1. bare c-TaN(100) (distorted), reaction HfCp(OMe)3 → C8H13HfO3* + H* (by C-H scission, on the surface's metal atoms; HfCp(OMe)3 = (cyclopentadienyl)trimethoxohafnium), 1.54 nm² cell: r2SCAN+rVV10 (remark: a structure isn't fully relaxed; the ideal slab's distortion is peculiar to this cell) C–H separation at the saddle point for the bond that breaks 1.52 Å, TS imaginary frequency (lower bound) 980 cm-1, ZPE correction to the transition-state energy, relative to the separated reactants -0.07 eV